Simulation summary

Within TASK, interstitial C near the interface of nitrided SiO2 on the polar faces of 4H-SiC (1.8 Å into the amorphous SiO2 from interface 1, the Si face, (0001), of 4H-SiC against nitrided SiO2, bonded to 1 C + 1 H at charge +2, bonded to 1 C + 2 Si at charge -2) (remark: one site in one model; one charge is only metastable; the defect moves or rebonds away from this site; the same calculation in HSE06 missed its lab check) is found to have a transition level above valence band of 4H-SiC (0/-1) of 3.26 eV.